DFT results

Calculations on a substitutional titanium impurity at the silicon site next to a missing silicon atom in 4H-carborundum (on the hexagonal site of Si and the quasi-cubic site of Si, net spin 3 μB at charge -1 and 2 μB at charge -2) with DD-r²SCAN (remark: the same atoms are lower as another defect; the spin is unsure; the carrier moves to other atoms on the way, and a lower barrier may exist; such barriers missed their lab check, and real ones can be far lower) yield a Marcus barrier for conduction-band electron capture by the -1 charge state of 0.50 eV.